Computed values

Formula; Space group; Case; Theory; Remark; M_tot per cell [μ_B]; Largest atomic spin magnetic moment [μ_B]
AlAs3Ga2; No. 146; germanium substituting for aluminum (site 1 of 2), substituted fraction x = 1/8; GGA-PBEsol; doubtful; 0.186; 0.022
O3Pu2; No. 164; neutral plutonium vacancy, 30 atoms/cell; GGA-PBEsol; -; 52; 4.069
NiAs-type BaO; -; bromine substituting for oxygen, Br doping level: 6.25%; GGA-PBEsol; doubtful; 0.247; 0.006
Ca2N3Nb; No. 36; carbon substituting for nitrogen (5-fold site), C doping level: 16.7%; r²SCAN; -; 1; 0.477
okayamalite (B2Ca2O7Si); -; yttrium substituting for calcium, substituted fraction x = 1/8; r²SCAN; doubtful: the cell isn't fully relaxed; 1; 0.264
pyrochlore La2O7Zr2; -; iron substituting for zirconium, substituted fraction x = 1/8; r2SCAN+rVV10; -; 4; 3.345
As2HgO7Sr; No. 2; nitrogen substituting for oxygen (site 4 of 7), substituted fraction x = 1/28; r²SCAN; -; 1; 0.633
AsBiK4Na2; No. 187; sulfur substituting for arsenic, substituted fraction x = 1/4; SOGGA; doubtful; 0.246; 0.008
F5KRb4; No. 71; neutral fluorine vacancy (site 2 of 3), 30 atoms/cell; DFT-LDA; doubtful: the moment doesn't fit the electron count, so bands are partly filled on this k-mesh; 0.667; 0.100
21R-CSi; No. 160; sulfur substituting for carbon (site 6 of 7), S doping level: 4.76%; PBE0; -; 0.000; 0.000
CCdN2; No. 166; chromium substituting for cadmium, substituted fraction x = 1/8; r2SCAN+rVV10; -; 4; 3.376
Al5As2GaSb4; No. 156; magnesium substituting for gallium, substituted fraction x = 1/4; GGA-PBEsol; doubtful: the moment doesn't fit the electron count, so bands are partly filled on this k-mesh; 0.555; 0.055